Crystal  Symmetry  System  Functional  Remark  Surface energy [J/m2]
Fe4CoAl  #156  (12-32) surface  r2SCAN meta-GGA  -  2.56
LaZnSn  #194  (10-13) surface  r2SCAN meta-GGA  -  1.03
fluorite-type AuGa2  -  (331) surface  r2SCAN meta-GGA  -  0.78
chalcopyrite zinc tin diphosphide  #122  (103) surface  r²SCAN+rVV10  -  1.05
GdCoC  #131  (001) surface  r2SCAN meta-GGA  -  1.99
GeI2Br2  C2/c  (11-1) surface  r²SCAN+rVV10  -  0.10
CoZn3  #139  (112) surface  r2SCAN meta-GGA  -  1.35
Zr5Al3N  #193  (10-10) surface  DFT-LDA  -  1.85
RbGa3  I-4m2  (112) surface  r2SCAN meta-GGA  -  0.61
Th2NiZnGe2  Pmm2  (102) surface  r2SCAN meta-GGA  -  1.28
TiIn  #123  (101) surface  r2SCAN meta-GGA  -  1.24
TiGeF6  Fm-3m  (100) surface  r2SCAN meta-GGA  perhaps lowered by a distortion  0.07